DFT results

## clean m-HfO2(-111), surface O atom (bonded to 2 Hf, and to Hf of the adsorbate; level with the adsorbate-free surface's top heavy atom) beside the adsorbed product of the step Hf(NMe2)4 → Hf(NMe2)3* + NMe2*, coverage 0.76 per nm²
r2SCAN on r2SCAN+rVV10 geometries results
remark: the product may have lower forms
atoms-in-molecules (AIM) charge on O in the ground state: -1.26 e
final-state Bader charge of O, including the core-hole charge: -0.77 e

## Mo atom dissolved interstitially in amorphous In2O3, charge 0, mean over cells' lowest sites
r²SCAN results
remark: this method missed its lab check; a learned potential made the glass; charge or spin leaves the guest in some cells
separation of the molybdenum atom from its closest neighbor: 1.97 Å

## reaction Al(C2H5)* + H* → Al* + C2H6* on Al-terminated θ-CuAl2(001)
harmonic transition-state theory on optB88-vdW//rev-vdW-DF2 results
remark: the same calculation in rev-vdW-DF2 missed its lab check on barriers; a lower minimum lies just before the saddle
log10 of the forward rate coefficient in s⁻¹ per surface site at 200 °C, for unit coverages of the reactants: -1.9
log10 of the forward rate coefficient in s⁻¹ per surface site at 300 °C, for unit coverages of the reactants: 0.6
log10 of the forward rate coefficient in s⁻¹ per surface site at 400 °C, for unit coverages of the reactants: 2.4

## amorphous form of Ga2O3, O atom (of a hydroxyl; neighbours Ga at 1.90 Å (which has 4 O), Ga at 2.15 Å (5 O); H at 0.970 Å; 0.97 Å from the defect) at interstitial H (charge +1; as a hydroxyl; nearest metals Ga at 2.4 Å, Ga at 2.6 Å, Ga at 2.6 Å, Ga at 3.1 Å and Ga at 3.4 Å)
r2SCAN with half a core hole results
remark: such values missed their lab check; a learned potential made the glass; includes a lasting rearrangement of the glass
O K-edge XANES onset shift (same atom, with defect minus without): 1.97 eV
E_centroid(with defect) − E_centroid(without defect) for the same atom's O K-edge absorption: 0.80 eV

## β-trisilicon tetranitride [P63/m, hexagonal], palladium substitutional on silicon (Pd_Si), in its lowest form at each charge
HSE06 results
remark: the spin is unsure; the supercell may bias an open shell's anisotropy; not checked against measurements
formation energy sensitivity to equibiaxial tensile strain in the (001) plane for the defect with charge 0, ∂E_form/∂ε: -155 meV/%
strain derivative of the defect formation energy for uniaxial stress along [100] (tensile strain positive), charge state 0, minimum over defect orientations: -133 meV/%
strain derivative of the defect formation energy for uniaxial stress along [100] (tensile strain positive), charge state 0, maximum over defect orientations: 12 meV/%

## 4H-carborundum [P63mc, hexagonal], oxygen in an interstitial position (O_i), 4H polytype, charge -1, spin 1/2, about Cs symmetry, nucleus: C with 4 Si at 1.82 to 1.88 Å, 1.88 Å from the atom with the most spin
HSE06 results
remark: this charge is never the stable one; probably depends on the cell's size; rough, as it's sensitive to the k-mesh
carbon-13 contact hyperfine coupling: 27.2 MHz
axial component b of the carbon-13 hyperfine tensor (A∥ = a + 2b): 1.89 MHz

## the gas-phase dissociation GeEt⁻ → Ge + C2H5⁻
ωB97M-V//ωB97X-D3(BJ) results
remark: not checked against measurements; an atom's spin-orbit lowering may be too small
fragmentation energy at 0 K: 3.43 eV

## amorphous oxide with a metal composition of In:Ga:Zn = 2:3:1, O atom (bonded to 3 Ga at 1.80 to 1.90 Å), defect-free, quenched sample 1
LAK on r2SCAN geometries results
remark: such values missed their lab check; a learned potential made the glass
¹⁷O C_Q: 4.76 MHz

## the gas-phase dissociative electron attachment e⁻ + LaBr2 → LaBr⁻ + Br
PBE0-D3(BJ)//ωB97X-D3(BJ) results
remark: not checked against measurements
thermochemical onset at 0 K: 3.60 eV

## gas-phase dissociative ionization e⁻ + c-C4H2F6 → C4H2F5 (SMILES F[C]1CC(F)(F)C1(F)F) + F⁺ + 2 e⁻, parent molecule: 1,1,2,2,3,3-hexafluorocyclobutane
r2SCAN-D4//ωB97X-D3(BJ) results
thermochemical onset at 0 K: 22.41 eV

## Si2Cl6 adsorption complex on OH-covered amorphous SiO2, with 4.1 OH groups/nm², coverage 0.69 per nm², intact
r2SCAN+rVV10 results
remark: one small patch, and a learned potential made the glass; the surface is metastable, as it has a lower form
E_vac(after adsorption) − E_vac(before adsorption): -0.04 eV

## wurtzite AlN [P63mc], N on Al's site, net spin 1 μB at charge +1 and 0 μB at charge 0
r²SCAN results
generalized coordinate change ΔQ, charge states +1/0: 2.61 amu^½ Å
largest atomic displacement between the +1 and 0 charge states: 0.64 Å

## CH2C(CH2)CH2O* → TMM* + O* on the Ru(10-15) surface, tmm: trimethylenemethane
optB88-vdW//rev-vdW-DF2 results
remark: not checked against measurements
reaction energy with each species adsorbed separately: -1.20 eV

## RhH(CO)3 adsorbed on the Rh(111) surface
optB88-vdW//rev-vdW-DF2 results
remark: the same calculation in rev-vdW-DF2 missed its lab check
E_form using solid Rh and CH4, H2O and H2 gases as references: 3.04 eV

## dissociation of adsorbed SiH3I into adsorbed SiH3 and I on Cu(111)
RPBE//rev-vdW-DF2 results
remark: not checked against measurements
reaction energy with each species adsorbed separately: -0.96 eV

## c-boron nitride, oxygen substitutional on nitrogen (O_N), net spin 0 μB at charge +1 and 1 μB at charge 0
HSE06 results
remark: one charge is never the lowest (negative U); such values missed their lab check
ΔE_rel at q = +1, initial geometry q = 0: 1.02 eV
Huang–Rhys factor in charge state +1, starting from the geometry of charge state 0: 12
ħω_eff, charge state q = +1, along the +1/0 configuration coordinate: 75 meV
ħω_eff, charge state q = 0, along the +1/0 configuration coordinate: 61 meV
spectral width of the emission at T = 0 K (h⁺ capture, initial q = 0): 0.59 eV